| Compound | Space group | Method | Result |
|---|---|---|---|
| Pt5Mn | #65 | PBEsol+SOC | net magnetic moment μ 0.75 μB/atom |
| VLi3O4 | #12 | r2SCAN | formation energy per atom -2.39 eV atom⁻¹ |